compound; space group; case; theory; result
VNb2CN2; P-6m2; in the TaNb2CN2 lattice; PBE; DOS within ~0.2 eV of E_F 0.487 states/eV per atom
Ni3Si (trinickel silicide); Pm-3m; under uniaxial strain of +1.6% in the [111] direction; PBEsol; V/N 10.5 A^3/atom